{"formula": "TbNiSi", "sg": "Pnma", "xc": "PBE", "formation energy [eV/atom]": -0.80}
{"formula": "Hf₂ZrTiO₈", "sg": "Pmm2", "xc": "PBE", "lattice parameter a [Å]": 3.554, "lattice parameter b [Å]": 3.557, "c [Å]": 10.48, "calculated density [g/cm3]": 7.818, "average nearest-neighbor distance [Å]": 2.028, "minimum distance from Ti to its nearest neighbors [Å]": 1.988}